(010) AlGa2PAs2 surface (Cm), 5.9 Å film by HSE06@PBE => E_vac − E_VBM 5.7 eV
PdNiSi2 (Pmn21), (100) surface, 10.2 Å film by PBEsol => mean nearest-neighbour distance 2.297 Å, slab thickness between the outermost nuclei 8.384 Å, shortest interatomic distance 2.204 Å
Zn4Cd6S6Te3Se (P1) by PBEsol => heat of formation -0.6 eV/atom
(10-11) Co6NbGe6 surface (P6/mmm), 7.5 Å film by PBEsol => work function φ 4.9 eV
AlGa3As2Sb2 (Pmm2), neutral As on the Ga site (As(Ga)) (site 3 of 3), 32-atom cell, from the pure elements by PBE+D3(BJ) (remark: doubtful: it includes the strain energy of another functional's geometry) => energy of formation 1.5 eV
TiZnAs2S8 (C2), freestanding sheet, 2 layers by r2SCAN => E_vac − E_VBM 6.2 eV
zinc-blende AlP by PBEsol => a 5.467 Å [lab value: a = 5.44 Å (zincblende)]
InTe (P63/mmc), sheet, 2 layers by LDA => E_vac − E_VBM 5.3 eV
InSc2YN4 (C2/m) by LAK => computed energy gap 1.6 eV
(10-10) InHf2C MAX phase surface, 11.5 Å film by PBE => surface formation energy 2.3 J m-2
SnGeSe2 (P21/m), sheet, 1 layer by vdW-DF-cx (remark: doubtful) => E_vac − E_VBM 4.4 eV
ilmenite-type ZnSnO3 (R-3), (0001) surface, 18.7 Å film by PBEsol => E_vac − E_VBM 6.9 eV
Hf2NP (R-3m), neutral vacancy on the Hf sublattice (V(Hf)), 28-atom cell by PBE => electronic density of states near the Fermi level (within about 0.4 eV) 0.282 states/eV per atom
(001) ordered Zr0.5Ti0.5O2 surface (P2_1), 15.4 Å film by vdW-DF-C09 (remark: doubtful: it includes the strain energy of another functional's geometry) => surface formation energy 2.6 J m-2
MoSeTe (R3m), freestanding sheet, 2 layers by LDA (remark: doubtful) => E_vac − E_VBM 4.4 eV
AlInSbAs (P3m1) by r2SCAN+D3(BJ) => elastic tensor component C44 23.67 GPa, Poisson's ratio νH in the Hill approximation 0.282, aggregate compressional wave velocity VP 4.468 km/s, speed of sound (shear waves, polycrystal) 2.463 km/s, elastic-constant Debye temperature TD 267.6 K